| Compound | Case | Functional | Remark | Result |
|---|---|---|---|---|
| a-SiO2 slab with 4.1 surface OH per nm² | reaction O-H* + CoCp2 → O-Co(C5H5)* + CpH (CoCp2 = bis(cyclopentadienyl)cobalt) at a full inhibitor layer of acetic acid (bound by AcOH + OH* → C2H3O2* + H2O; 3.4 per nm²), 1.45 nm² surface unit cell | rev-vdW-DF2//r²SCAN+rVV10 | not checked against measurements; an unconfirmed saddle; one patch of a glass that a learned potential made; the slab has a lower form | E_TS relative to the separated reactants 0.93 eV; E_a from the adsorbed state 1.47 eV; ΔE‡ shift of the TS level by the inhibitor (inhibited − uninhibited, best site on each) 0.97 eV |
| W(110) surface covered by half a monolayer of oxygen on triply coordinated sites in a (2×1) pattern | reaction Hf(NMe2)4 → C8H23HfN4* + H* (by C-H scission, on the surface's metal atoms; Hf(NMe2)4 = tetrakis(dimethylamido)hafnium), 1.13 nm² surface unit cell | r²SCAN+rVV10 | this method missed its lab check on barriers | E_TS relative to the separated reactants -2.40 eV |
| a-HfO2 slab with 6.7 surface OH per nm² | reaction O-H* + Hf(MeCp)2Me(OMe) → O-Hf(MeCp)2(OMe)* + CH4 (Hf(MeCp)2Me(OMe) = methoxo(methyl)bis(methylcyclopentadienyl)hafnium) at a full inhibitor layer of acetylacetone (enol) (bound by Hacac + OH* → C5H7O2* + H2O; 3.3 per nm²), 1.19 nm² surface unit cell | ωB97M-V//r²SCAN+rVV10 | not checked against measurements; a higher saddle may lie on the way; a spectator ligand has slipped on or left its metal; a surface atom is drawn up, over an unknown barrier; an unconfirmed saddle; one patch of a glass that a learned potential made | E_TS relative to the separated reactants 2.18 eV; E_a from the adsorbed state 3.04 eV; ΔE‡ shift of the TS level by the inhibitor (inhibited − uninhibited, best site on each) 2.67 eV |
| hydroxylated monoclinic ZrO2(-111) facet bearing 4.5 bridging OH groups per square nanometer | reaction O-H* + MoO2Cl2 → O-MoO2Cl* + HCl at a full inhibitor layer of (dimethylamino)trimethylsilane (bound by SiMe3(NMe2) + H* → SiC3H9* + C2H7N; 3.0 per nm²), less one molecule per cell,, 1.33 nm² surface unit cell | r²SCAN+rVV10 | not checked against measurements; from a constrained structure, not a true saddle; the products lie above the transition state | E_TS relative to the separated reactants -2.06 eV; ΔE‡ shift of the TS level by the inhibitor (inhibited − uninhibited, best site on each) 0.11 eV |